According to r2SCAN + spin-orbit coupling, AuMn2Pt9 (No. 123) has an orbital moment of Mn for c-axis magnetisation of 0.026 μB, an orbital moment of Au for c-axis magnetisation of 0.010 μB, an orbital moment μL of Mn for spins parallel to the a axis of 0.026 μB and an orbital moment μL of Au for spins parallel to the a axis of -0.005 μB.
According to r2SCAN + spin-orbit coupling, WMn2Pt9 (P4/mmm) has an orbital moment of Mn for c-axis magnetisation of 0.026 μB and a m_orb(Mn) for M ∥ [110] of 0.029 μB.
At the r2SCAN + spin-orbit coupling level, CrPt4Rh4 (No. 139) shows an orbital moment of Rh for c-axis magnetisation of 0.038 μB, an orbital moment of Pt for c-axis magnetisation of 0.049 μB, an orbital moment μL of Rh for spins parallel to the a axis of 0.047 μB and an orbital moment μL of Pt for spins parallel to the a axis of 0.039 μB.
According to r2SCAN + spin-orbit coupling, NiRu (No. 59) has an orbital moment of Ni for c-axis magnetisation of 0.028 μB, an orbital moment of Ru for c-axis magnetisation of 0.008 μB, an orbital moment μL of Ni for spins parallel to the a axis of 0.022 μB and an orbital moment μL of Ru for spins parallel to the a axis of 0.004 μB.
At the r2SCAN + spin-orbit coupling level, Cs2AgFeCl6 (Fm-3m) shows an orbital moment of Fe for c-axis magnetisation of 0.029 μB, an orbital moment of Cl for c-axis magnetisation of 0.002 μB, an orbital moment μL of Fe for spins parallel to the a axis of 0.028 μB and an orbital moment μL of Cl for spins parallel to the a axis of 0.002 μB.
At the r2SCAN + spin-orbit coupling level, O9Ti3V2 (No. 15) shows a V orbital moment for magnetization along [−0.28 0 1] of -0.032 μB.
At the r2SCAN + spin-orbit coupling level, MnPd2Ti (No. 139) shows an orbital moment of Ti for c-axis magnetisation of -0.015 μB, an orbital moment of Mn for c-axis magnetisation of 0.012 μB, an orbital moment μL of Ti for spins parallel to the a axis of 0.006 μB and an orbital moment μL of Mn for spins parallel to the a axis of 0.007 μB.
According to r2SCAN + spin-orbit coupling, CoCr3Ir4 (No. 139) has an orbital moment of Ir for c-axis magnetisation of 0.040 μB and an orbital moment μL of Ir for spins parallel to the a axis of 0.034 μB.
According to r2SCAN + spin-orbit coupling, AlMnRu2 (No. 123) has an orbital moment of Ru for c-axis magnetisation of 0.025 μB, an orbital moment of Mn for c-axis magnetisation of 0.030 μB, an orbital moment μL of Ru for spins parallel to the a axis of 0.018 μB and an orbital moment μL of Mn for spins parallel to the a axis of 0.023 μB.
At the r2SCAN + spin-orbit coupling level, FFeO (No. 31) shows an orbital moment μL of Fe for spins parallel to the a axis of 0.015 μB, an orbital moment μL of O for spins parallel to the a axis of -0.002 μB, a m_orb(Fe) for M ∥ b of 0.016 μB and a m_orb(O) for M ∥ b of 0.002 μB.
According to r2SCAN + spin-orbit coupling, MnGa2Al6 (P-62m) has an orbital moment of Mn for c-axis magnetisation of 0.015 μB and an orbital moment μL of Mn for spins parallel to the a axis of 0.019 μB.
At the r2SCAN + spin-orbit coupling level, MnNi2Au (I4/mmm) shows an orbital moment of Mn for c-axis magnetisation of 0.001 μB, an orbital moment of Ni for c-axis magnetisation of 0.038 μB, an orbital moment μL of Mn for spins parallel to the a axis of 0.016 μB and an orbital moment μL of Ni for spins parallel to the a axis of 0.022 μB.
According to r2SCAN + spin-orbit coupling, AsCrFe (No. 189) has an orbital moment of Cr for c-axis magnetisation of -0.005 μB, an orbital moment of Fe for c-axis magnetisation of 0.050 μB, an orbital moment μL of Cr for spins parallel to the a axis of -0.005 μB and an orbital moment μL of Fe for spins parallel to the a axis of 0.066 μB.
At the r2SCAN + spin-orbit coupling level, B2Mn3Y (No. 191) shows an orbital moment of Y for c-axis magnetisation of 0.003 μB, an orbital moment of Mn for c-axis magnetisation of 0.011 μB, an orbital moment μL of Y for spins parallel to the a axis of -0.002 μB and an orbital moment μL of Mn for spins parallel to the a axis of 0.008 μB.
According to r2SCAN + spin-orbit coupling, FeGe2Zr (No. 129) has an orbital moment of Fe for c-axis magnetisation of 0.062 μB, an orbital moment μL of Zr for spins parallel to the a axis of 0.008 μB and an orbital moment μL of Fe for spins parallel to the a axis of 0.070 μB.
At the r2SCAN + spin-orbit coupling level, V2RuPt (C2/m) shows a V orbital moment for magnetization along [1 0 −0.28] of 0.007 μB, a Ru orbital moment for magnetization along [1 0 −0.28] of 0.003 μB and a Pt orbital moment for magnetization along [1 0 −0.28] of 0.005 μB.
At the r2SCAN + spin-orbit coupling level, Fe2LaPSi (No. 107) shows a m_orb(Fe) for M ∥ [1 −1 0] of 0.068 μB and a m_orb(Fe) for M ∥ [110] of 0.062 μB.
According to r2SCAN + spin-orbit coupling, Co4Fe3Pt (No. 123) has an orbital moment of Co for c-axis magnetisation of 0.051 μB and an orbital moment μL of Co for spins parallel to the a axis of 0.049 μB.
According to r2SCAN + spin-orbit coupling, Al6FeNi5 (No. 65) has an orbital moment of Fe for c-axis magnetisation of 0.027 μB and a m_orb(Fe) for M ∥ b of 0.027 μB.
At the r2SCAN + spin-orbit coupling level, Fe4Ti3Zn (No. 123) shows an orbital moment of Zn for c-axis magnetisation of -0.003 μB and an orbital moment μL of Zn for spins parallel to the a axis of -0.002 μB.
According to r2SCAN + spin-orbit coupling, MgCoGa (I4mm) has a Co orbital moment for magnetization along [0 0.44 1] of 0.057 μB.
According to r2SCAN + spin-orbit coupling, CrS6V3 (No. 182) has an orbital moment of Cr for c-axis magnetisation of -0.015 μB and an orbital moment μL of Cr for spins parallel to the a axis of -0.012 μB.
At the r2SCAN + spin-orbit coupling level, Co2GaY (No. 51) shows a m_orb(Y) for M ∥ b of -0.018 μB, a m_orb(Ga) for M ∥ b of 0.000 μB, an orbital moment μL of Y for spins parallel to the a axis of -0.007 μB and an orbital moment μL of Ga for spins parallel to the a axis of -0.004 μB.
At the r2SCAN + spin-orbit coupling level, Fe3Sc2V (No. 194) shows an orbital moment of Fe for c-axis magnetisation of 0.048 μB, an orbital moment μL of Sc for spins parallel to the a axis of -0.007 μB and an orbital moment μL of Fe for spins parallel to the a axis of 0.043 μB.